crystal	case	theory	remark	quadrupole coupling C_Q of ¹⁷O [MHz]
a-InGaZnO₄ (low density, 5.53 g/cc)	O atom (bonded to 1 Ga and 2 Zn; 3.27 Å from the defect) at an O vacancy (charge 0; the missing O was bonded to 1 Ga and 2 Zn; nearest metals Zn at 1.7 Å, Ga at 1.9 Å, Zn at 2.5 Å, Zn at 3.3 Å and Ga at 3.8 Å)	HSE06 on r2SCAN geometries	such values missed their lab check; a learned potential made the glass; it may ionize in a larger cell	5.30